Calculated properties

cubic GaAs [F-43m, cubic], interstitial H at the antiphase boundary on (110), after an in-plane translation from the ideal structure, charge state +1, relative to its most stable bulk site by PBEsol on rescaled r2SCAN geometries (VASP) (remark: not checked against measurements) -> site energy at 0.0 Å from the fault center with 2 Ga neighbors -0.638 eV
hexagonal SiC [P6_3mc, hexagonal], Ga on Si's site at the single Shockley stacking fault (3,1) on (0001), polytype 4H, Zhdanov indices listed towards the silicon face, defect charge -1, with respect to its bulk h site on whichever side of the polar fault is lower in energy by PBEsol on rescaled r2SCAN geometries (VASP) (remark: not checked against measurements; uncertain by about 0.005 eV from the potential step across the fault) -> site energy at 0.9 Å from the fault center toward the anion face (cubic stacking) 0.018 eV, E_site at d = 1.6 Å from the fault center (cation-face side, hexagonal layer) -0.060 eV
Si [Fd-3m], interstitial Au at the extrinsic stacking fault on (111), charge +1, relative to its lowest site in the bulk by HSE06 on r2SCAN geometries (VASP) (remark: not checked against measurements) -> site energy at 1.7 Å from the fault center with 6 Si neighbors -0.124 eV
cubic Ge [Fd-3m, cubic], interstitial Pt at the intrinsic stacking fault on (111), charge state 0, relative to its most stable bulk site by r2SCAN (VASP) (remark: not checked against measurements) -> site energy at 0.0 Å from the fault center with 6 Ge neighbors -0.356 eV, lower of 2 distinct segregation energies at 1.6 Å from the fault centre with 6 germanium neighbours -0.129 eV, E_seg (1.6 Å from the fault midplane, coordinated by 6 Ge, highest of 2 distinct values) 0.523 eV, site energy at 3.2 Å from the fault center with 6 Ge neighbors -0.154 eV, site energy at 13.1 Å from the fault center with 6 Ge neighbors 0.013 eV